{"formula": "palladium silicide", "sg": "P31m", "case": "Re dopant on a Si site (site 2 of 2), 1-in-9 replacement", "xc": "PBEsol", "energy of substitution [eV]": 3.99}